Simulation summary

- CaIn2Ga2 (P-3m1): DFT-PBEsol c-axis resistivity–mean free path product 13.53 10⁻¹⁶ Ω m²
- LaCu (P63/mmc), on the lattice of LaIr: DFT-PBEsol c-axis resistivity–mean free path product 15.18 10⁻¹⁶ Ω m²
- YZnSi (I41md): DFT (r2SCAN) c-axis resistivity–mean free path product 17.45 10⁻¹⁶ Ω m²
- Mo5Cu (P4/mmm): DFT (r2SCAN) c-axis resistivity–mean free path product 7.289 10⁻¹⁶ Ω m²
- titanium nitride (P-62m): DFT (r2SCAN) c-axis resistivity–mean free path product 5.421 10⁻¹⁶ Ω m²
- BaCaAuGa (R3m), on the lattice of BaCaIrGa: DFT-PBEsol c-axis resistivity–mean free path product 24.46 10⁻¹⁶ Ω m²
- Zr4TiGa (P4/mmm): DFT (r2SCAN) c-axis resistivity–mean free path product 26.10 10⁻¹⁶ Ω m²
- BaCuZn3 (I4mm): DFT-PBEsol c-axis resistivity–mean free path product 15.61 10⁻¹⁶ Ω m²